Simulation summary

r2SCAN run on copper gallium germanide Cu6GaGe (P4/mmm) finished: E_f = -0.03 eV atom⁻¹
r2SCAN run on Co7OsPt24 (Pm-3m) finished: E_f = -0.11 eV atom⁻¹
r2SCAN run on titanium nitride Ti3N2 (Cmcm) finished: E_f = -1.62 eV atom⁻¹
HSE06 run on GeO2 (C2/c) finished: E_f = -1.68 eV atom⁻¹ [measured: GeO2 (quartz form, P3121): formation enthalpy -540.1 kJ/mol, or -1.8658 eV/atom (298 K)]
r2SCAN run on Cd2NbSbO7 (Imma) finished: E_f = -1.93 eV atom⁻¹
r²SCAN+rVV10 run on Heusler Ru2TiSi finished: E_f = -0.98 eV atom⁻¹
HSE06 run on Cu3PSe3S (Cm) finished: E_f = -0.29 eV atom⁻¹
r2SCAN run on Li5Ba6Cu5MgGe4Si2S24 (P1) finished: E_f = -1.28 eV atom⁻¹
r2SCAN run on titanium aluminum lead carbide Ti4AlPbC2 (P6_3/mmc) finished: E_f = -0.71 eV atom⁻¹
r²SCAN+rVV10 run on BaCaAl4Si4O16 (P-3) finished: E_f = -3.29 eV atom⁻¹
r2SCAN run on indium molybdenum oxide In31MoO32 (P4mm) finished: E_f = -1.52 eV atom⁻¹
r2SCAN run on Mo2Ga3 (P4/m) finished: E_f = -0.03 eV atom⁻¹
r²SCAN+rVV10 run on magnesium mercury cadmium selenide Mg2HgCdSe4 (I-42m) finished: E_f = -0.96 eV atom⁻¹
r2SCAN run on Ti16NbRu15 intermetallic (Fm-3m) finished: E_f = -0.77 eV atom⁻¹
r2SCAN run on indium gallium oxide In3GaO6 (R-3) finished: E_f = -1.89 eV atom⁻¹
PBEsol run on MgPt4Sn (I4/mmm) finished: E_f = -0.44 eV atom⁻¹